Crystal; System; Theory; Remark; Energy change on reactive adsorption of the gas-phase molecule (negative if exothermic) [eV]
CH2 on Si(111) terminated by one H atom per surface Si atom; coverage 0.87 per nm², reacted: CH3 (with H from the surface, on Si); RPBE-D3//r²SCAN+rVV10; not checked against measurements; -4.78
Hf(NMe2)4 adsorbed on hydroxylated monoclinic HfO2(-111), with 2.3 terminal OH, 2.3 bridging OH and 2.3 H2O per nm²; coverage 0.76 per nm², reacted: split into HfC6H19N3 (with H from the surface, on Hf and O) and C2H7N (with H from the surface, unbound), 1 Hf-N bond opened; ωB97M-V//r²SCAN+rVV10; "not checked against measurements; other products may be lower"; -4.22